Simulation summary

With Boltzmann transport at a constant relaxation time (r2SCAN's bands fitted to HSE06's, with spin-orbit coupling), we obtain for trigonal BaCu2GeS4 (space group No. 152) (temperature: 900, bands: hse06, doping: 19) an n-type Seebeck coefficient S (10¹⁹ cm⁻³, 900 K, CRTA) of -450 μV K⁻¹, a transport effective mass at an electron density of 10¹⁹ cm⁻³ and 900 K of 0.85 m_0, a complexity factor at 900 K under 10¹⁹ cm⁻³ electron doping of 1.5, a (S²σ)_max for electron doping (CRTA, τ = 10 fs, T = 900 K) of 24.7 μW/(cm K²), a (S²σ)_max for electron doping along the highest-PF axis (CRTA, τ = 10 fs, T = 900 K) of 25.6 μW/(cm K²) and a best-to-worst-axis S²σ ratio at 900 K, at the electron concentration that maximises the best-axis S²σ of 1.1.